DFT results

[DFT (PBEsol)] LaScCu4(10-10) surface (P6/mmm), film thickness 14.6 Å: surface formation energy = 1.50 J m⁻²
[DFT (PBEsol)] Cd5S2Se3(100) surface (C2), film thickness 9.5 Å: surface formation energy = 0.69 J m⁻²
[DFT (r2SCAN)] CaPdBi(100) surface (Pnma), film thickness 11.1 Å: surface formation energy = 0.81 J m⁻²
[DFT (r2SCAN)] AgCu2Al (Pmmn), (100) surface, 12.9 Å film: surface formation energy = 1.32 J m⁻²